Calculations on the (100) surface of Nb2V2CN3 in Imm2 (7.2 Å film) with PBE yield a DOS within ~0.2 eV of EF of 0.679 states/eV per atom. With PBE, we obtain for fluorite-type CoSi₂ in Fm-3m a lattice parameter along the a axis of 5.360 Å. When it is measured, a = 5.37 Å (CaF2 type). Calculations on In₆STe₅ in Cm with PBE+D3(BJ) yield a calculated density of 6.349 g/cm3, an average nearest-neighbour interatomic distance of 2.804 Å, a lattice parameter along the a axis of 12.20 Å, a unit-cell parameter b of 4.365 Å, a c-axis length of 14.21 Å and a conventional-cell β of 110.0 deg. With r2SCAN, we obtain for GeO₄Ti in Cmmm (remark: doubtful: it includes the strain energy of another functional's geometry) a formation energy per atom of -2.59 eV atom⁻¹. With PBE, we obtain for a (11-20) slab of C₂N₂Nb₃Ti in P-6m2 (4.6 Å thin film) a γ_surf of 2.82 J m⁻². Calculations on In5P4As in R3m with PET-OMat-S (machine-learned potential) (remark: without LO-TO splitting) yield a highest Γ-point phonon frequency of 314 cm^-1. With r2SCAN, we obtain for a (001) film of Ti2Zn (about 11 Å thick) a DOS within ~0.2 eV of EF of 1.234 states/eV per atom. With PET-OMAD-S (machine-learned potential), we obtain for the (010) surface of SnSi2Ge3 in Imm2 (12.1 Å film, hydrogen-capped) a surface energy referenced to the bulk and molecular H₂ of 0.226 J m⁻². Calculations on a (11-20) slab of GeSeSn₂Te₂ in P3m1 (8.7 Å thin film) with SCAN yield an ionization energy of 4.86 eV. Calculations on a (10-11) slab of IrPd in R-3m (9.4 Å thin film) with RPBE (remark: doubtful: it includes the strain energy of another functional's geometry) yield a γ_surf of 1.91 J m⁻². With r2SCAN, we obtain for rutile F₂Mn in P4₂/mnm a maximum spin magnetic moment on a single atom of 4.604 μ_B. When F2Mn (P42/mnm) is measured, the ordered moment is 5 μB (rutile, for Mn). Calculations on the (11-20) surface of Cd2ZnS2Se in P3m1 (6.2 Å film) with PBE yield an average nearest-neighbour interatomic distance of 2.430 Å, a film thickness (nucleus to nucleus) of 4.467 Å and a minimum distance between any two atoms of 2.274 Å. With LDA, we obtain for the (11-20) surface of B2NP in R3m (5.8 Å film) a theoretical band gap of 1.04 eV. With PBE, we obtain for a (11-20) slab of Cd₂MgSeTe₂ in P3m1 (9.1 Å thin film) an electron affinity of 3.85 eV. Calculations on a gallium-for-silicon substitution (Ga(Si)) (site 2 of 2) in 4H-CSi (1/16 substitution) with r2SCAN yield a lattice parameter along the a axis of 3.084 Å, a c-axis length of 10.15 Å and a volume change per atom of 1.252 %. With PBEsol, we obtain for a neutral Ca vacancy in SrCaAsI in Pmm2 (32-atom cell) (remark: doubtful: the cell isn't fully relaxed) a theoretical largest spacing between adjacent energy levels near the Fermi level of 0.766 eV and a theoretical electronic gap between occupied and empty levels of 0.766 eV.